TiMoWSnS8 [P-1]
functional: DFT (PBE)
density of states within about 0.4 eV of the Fermi energy: 0.464 states/eV per atom
highest Γ-point phonon frequency of the simulation cell: 362.3 1/cm

CrZn2Te3 [Imm2]
functional: DFT (PBE)
calculated band gap: 0.00 eV

monoclinic HfZrS2Se2 [Cm, #8], ultrathin sheet, 2L
functional: HSE06@PBE
calculated band gap: 1.54 eV

orthorhombic RuTeSe (010) [Pmn2_1, #31], film thickness 12.3 Å
functional: DFT (PBEsol)
mean NN distance: 2.467 Å
film thickness (nucleus to nucleus): 10.91 Å
minimum distance between any two atoms: 2.331 Å

tetragonal Ba2SnNbO6 [P4/mmm, #123]
functional: DFT (PBE)
remark: doubtful
density of states within about 0.4 eV of the Fermi energy: 0.161 states/eV per atom

β-GaN (110), film thickness 9.5 Å
functional: HSE06@PBE
calculated band gap: 2.81 eV
experimental value: bulk GaN (β, F-43m): band gap 3.23 eV (300 K, direct)

SrMgHfTiO6 [Pmmm]
functional: DFT (PBEsol)
remark: doubtful
hole effective mass (harmonic mean over directions): 1.358 m_0

GaAl2N3, (010) thin film, t_film ≈ 14 Å, surface ∥ parent {110}_cubic
functional: DFT (PBE)
ionization potential: 5.60 eV

monoclinic AlIn2Ga9N12 [Cm, #8]
functional: rev-vdW-DF2
conduction-band effective mass: 0.15 m_0

monoclinic Al3PSb2 [Cm, #8]
functional: DFT (PBE)
ΔHf: -0.27 eV atom⁻¹

hexagonal ZrN (10-10) [P6_3/mmc, #194], film thickness 11.1 Å
functional: WC
remark: doubtful: it includes the strain energy of another functional's geometry
surface energy γ: 2.51 J/m^2

2H-PbI2, ultrathin sheet, 3L
functional: PBE+D3(BJ)
conduction-band effective mass: 0.25 m_0

monoclinic GaScO3 (100) [C2/m, #12], film thickness 12.7 Å
functional: DFT (PBE)
ionization potential: 6.49 eV

rhombohedral AlIn3S6 [R3, #146]
functional: MACE-MPA-0 (machine-learned potential)
shear sound speed (polycrystalline): 2.418 km s⁻¹
Debye temperature from elastic wave velocities: 292.0 K

rhombohedral Mn2STe (11-20) [R3m, #160], film thickness 8.3 Å
functional: DFT (PBE)
E_vac − EF: 4.64 eV

LiCu2P2 [I4/mmm], (100) surface, 3.9 Å film
functional: DFT (PBE)
E_vac − EF: 4.35 eV

MgCdZn2O4 [Amm2]
functional: DFT (PBE)
remark: doubtful
⟨ε∞⟩: 4.872

orthorhombic V2Cl (001) [C222, #21], film thickness 17.2 Å
functional: DFT (PBE)
E_vac − EF: 4.52 eV

L10 TiAl (101), film thickness 9.2 Å
functional: DFT (PBEsol)
E_vac − EF: 4.38 eV

demicheleite-(I) (BiSI) [Pnma, #62], (010) facet, film thickness 4.2 Å
functional: DFT (PBE)
remark: doubtful: it includes the strain energy of another functional's geometry
surface energy γ: 0.20 J/m^2

KSnP [P63mc], neutral P vacancy, 24-atom cell
functional: DFT (r2SCAN)
remark: doubtful
calculated widest DOS gap near the Fermi level EF: 0.602 eV

Sr4Hf3ZrO12 [P4/m]
functional: DFT-LDA
remark: doubtful: it includes the strain energy of another functional's geometry
energy of mixing ΔE_mix (reference states: SrHfO3 and SrZrO3, both in space group I4/mcm): -0.068 meV/atom

BaSrPb2O6 [Imm2]
functional: DFT (r2SCAN)
ΔHf: -1.95 eV atom⁻¹

rhombohedral GeBi2Te4 [R-3m, #166], ultrathin sheet, 2L
functional: DFT-LDA
electron affinity χ: 4.36 eV